First-principles data

formula & symmetry & system & expt. & theory & remark & result \\
\hline
Bi4Ba5 & Cmce & at 0.5 gigapascals & - & r²SCAN & - & cell length a 18.06 Å; lattice parameter b 9.210 Å; c 9.252 Å; ρ_calc 6.571 g/cm^3; ⟨dNN⟩ 3.441 Å; minimum distance from Bi to its nearest neighbors 3.069 Å \\
SnPbS2 & Amm2 & - & SnPbS2 (teallite, Pnma): density 6.4 g/cm³ & r2SCAN+rVV10 & - & cell length a 4.146 Å; lattice parameter b 4.102 Å; c 11.64 Å; ρ_calc 6.544 g/cm^3; ⟨dNN⟩ 2.636 Å; minimum distance from Sn to its nearest neighbors 2.523 Å \\
VNO2F6 & Cmmm & at 0.5 GPa & - & HSE06+D3 & - & cell length a 6.923 Å; lattice parameter b 6.721 Å; c 5.439 Å; ρ_calc 2.768 g/cm^3; ⟨dNN⟩ 1.577 Å; minimum distance from N to its nearest neighbors 1.121 Å \\
SbInPAs & R3m & - & - & r2SCAN+rVV10 & - & cell length a 4.074 Å; c 25.32 Å; ρ_calc 4.689 g/cm^3; ⟨dNN⟩ 2.606 Å; minimum distance from In to its nearest neighbors 2.471 Å; longest In bond length in the first coordination shell 2.822 Å \\
Cu2Au2In3Sn & Pmm2 & - & - & r²SCAN & - & cell length a 3.683 Å; lattice parameter b 4.150 Å; c 10.24 Å; ρ_calc 10.44 g/cm^3; ⟨dNN⟩ 2.711 Å \\
γ-MnS & P63mc & at 1.5 gigapascals & MnS (wurtzite, P63mc) at ambient pressure: density 3.248 g/cm³; MnS (γ, zincite type, P63mc) at ambient pressure: a = 3.976, c = 6.432 Å & GGA-PBEsol & not the ground state & cell length a 3.891 Å; c 6.276 Å; ρ_calc 3.511 g/cm^3; ⟨dNN⟩ 2.371 Å; minimum distance from S to its nearest neighbors 2.371 Å; longest S bond length in the first coordination shell 2.379 Å \\
Al4Nb2Y & I4/mmm & - & - & GGA-PBEsol & - & cell length a 6.856 Å; c 5.417 Å; ρ_calc 4.991 g/cm^3; ⟨dNN⟩ 2.721 Å \\
Sr2Au2PAs & P-6m2 & +1.2% uniaxial strain along [11-20] & - & r²SCAN & - & cell length a 4.419 Å; c 8.498 Å; ρ_calc 7.739 g/cm^3; ⟨dNN⟩ 2.795 Å; minimum distance from Sr to its nearest neighbors 3.282 Å; longest Sr bond length in the first coordination shell 3.362 Å \\